Simulation summary

Ni grain-boundary diffusion in fcc Cu along the Σ5 (210)[001] symmetric tilt boundary by RPBE (remark: the same calculation in r2SCAN missed its lab check) → [1-20] diffusion activation energy, migration plus any defect formation 0.81 eV